DFT results

A nanosheet of Nb$_2$STe$_2$Se was studied in PET-OMAD-S (machine-learned potential), where its enthalpy of mixing from the two-dimensional end members Nb$_2$SSe$_3$ and Nb$_2$STe$_3$ of the same structure type equals -8.369 meV per atom.